formula, symmetry, functional, nearest-neighbour Sc–Cl distance [Å], nearest-neighbour Pa–Cl distance [Å]
PaScCl6, C2/m, r2SCAN+rVV10, 2.53, 2.70